I6LiRbSr2 (R3)
functional: r²SCAN+rVV10
mean Bader charge (Rb): 0.82 e
mean Bader charge (Li): 0.92 e
mean Bader charge (Sr): 1.55 e
mean Bader charge (I): -0.81 e

La2NBr2F (Ibam)
functional: DFT (r2SCAN)
formation energy: -2.76 eV per atom